Calculated properties

According to RPBE, the (111) face of vanadium boride (VB3) (space group C2/m, #12) (slab: large) has a RPBE adsorption energy of C of 2.28 eV, a RPBE adsorption energy of O of -0.97 eV and a ΔE_C* − ΔE_O* (RPBE) of 3.25 eV.
At the r2SCANh level, Be8Cd8Sn16SbP31 (space group P1, #1) shows a total magnetic moment per atom of 0.00 μB/atom.